| compound | symmetry | theory | result |
|---|---|---|---|
| LiAgCl4 | C2/c | r²SCAN+rVV10 shifted to the HSE06 gap | refractive index along the b axis at 589 nm 2.95; refractive index n at 14° from [100] (λ = 589 nm) 3.29; refractive index at 41° from [001] at a wavelength of 589 nm 3.84 |
| Tl3Ce2NpSe6 | C2/m | r²SCAN+rVV10 shifted to the HSE06 gap | refractive index at 589 nm normal to the ab plane 2.62; n (E ∥ a, λ = 589 nm) 2.72; refractive index along the b axis at 589 nm 2.72 |
| AcCrMoO6 | P312 | r²SCAN+U shifted to the HSE06 gap | refractive index for 589 nm light polarised normal to the c axis 2.37; n$_{c}$(589 nm) 2.24 |
| ordered Mg$_{0.5}$Cd$_{0.5}$O | Cm, No. 8 | r²SCAN shifted to the HSE06 gap | refractive index n at 24° from [100] (λ = 589 nm) 1.99; refractive index at 14° from [001] at a wavelength of 589 nm 2.01; refractive index along the b axis at 589 nm 2.01 |